Within optPBE-vdW, In4Rh2YLa (No. 12) (P = 3 GPa) is found to have a D(E) averaged from about 0.4 eV below to about 0.4 eV above EF of 0.532 states/eV per atom. Ti3Sn (Pm-3m) (-1.6% biaxial strain in the (001) plane) was studied in WC, where its average electron speed at the Fermi level equals 1.865 10⁵ m/s. Within SOGGA, Ga8As7Sb (No. 121) is found to have a calculated electronic band gap of 0.39 eV. InMnHf2 (No. 123) was studied in DFT (r2SCAN), where its elastic Debye temperature θD equals 281.9 K. InGaAl3Sb5 (R3m) (R3m order with 7% unlike pairs) was studied in PET-MAD-S 1.6 (machine-learned potential), where its total energy minus that of the R3m configuration in which 14% of pairs are unlike equals -0.300 meV atom⁻¹. PtPdGeSi (P4mm) was studied in DFT (LDA), where its D(E) averaged from about 0.2 eV below to about 0.2 eV above EF equals 0.170 states/eV per atom, its average electron speed at the Fermi level equals 8.126 10⁵ m/s, its GH equals 64.60 GPa, its Young's modulus (Voigt–Reuss–Hill average) equals 172.3 GPa, its single-crystal elastic constant C11 equals 199.2 GPa and its single-crystal elastic constant C12 equals 159.2 GPa. Within BEEF-vdW, Al5NiAgBa (No. 44) is found to have a D(E) averaged from about 0.2 eV below to about 0.2 eV above EF of 0.314 states/eV per atom. Within rSCAN, Ga2Ca2O5 (No. 46) is found to have an effective mass of electrons of 0.33 m₀. Within LAK, CuNb2CS2 (No. 156) is found to have a formation enthalpy of -0.82 eV/atom. In the lab, NbO2 (I41/a) shows a C44 of 94 GPa (low-temperature phase (distorted rutile), single crystal, low temperature), a Poisson's ratio of 0.319 (tetragonal, 296 K, Hill average from single-crystal constants, ultrasonic pulse), a longitudinal speed of sound of 7.877 km/s (tetragonal, 298 K, Hill average from single-crystal constants, ultrasonic pulse), a transverse speed of sound of 4.041 km/s (tetragonal, 296 K, Hill average from single-crystal constants, ultrasonic pulse) and a Debye temperature of 596 K (low-temperature phase (distorted rutile), from elastic constants). α-NbO2 (No. 88) was studied in SevenNet-l3i5 (machine-learned potential), where its single-crystal elastic constant C44 equals 74.62 GPa, its Poisson's ratio (Voigt–Reuss–Hill average) equals 0.363, its longitudinal sound speed in the polycrystalline material equals 7.261 km s⁻¹, its polycrystalline transverse sound velocity equals 3.372 km s⁻¹ and its elastic Debye temperature θD equals 490.6 K. Bi2ZrSb (No. 36) was studied in DFT-PBEsol, where its min. optical phonon freq. at Γ (imag. as negative) equals 43.08 cm-1. Co3Ni (P-6m2) (+0.5% biaxial strain in the (0001) plane) was studied in DFT-PBEsol, where its calculated electronic band gap equals 0.00 eV. Ru4NbTa3 (No. 139) (uniaxial strain ε = +1.6% along [110]) was studied in PET-MAD-S 1.6 (machine-learned potential), where its total energy per atom referenced to zero strain equals 1.851 meV atom⁻¹ and its uniaxial stress (+ tensile, − compressive) equals 1.967 GPa. PtPd2Yb (No. 123) was studied in hybrid DFT (HSE06), where its average electron speed at the Fermi level equals 2.379 10⁵ m/s. GaB4P4Sb (Imm2) was studied in DFT (r2SCAN), where its formation enthalpy equals -0.15 eV/atom. Within r2SCAN+rVV10, C3H6CrN2O6 (No. 11) (remark: without LO-TO splitting) is found to have a top zone-centre optical mode of 3637 cm-1.